Calculated properties

[DFT (r2SCAN)] MgO (Fm-3m), interstitial P, charge -1: on-site force constant of P along the softest direction = 21.6 eV/Å², middle eigenvalue of the on-site force-constant matrix of P = 21.6 eV/Å², on-site IFC of P (stiffest axis) = 41.5 eV/Å²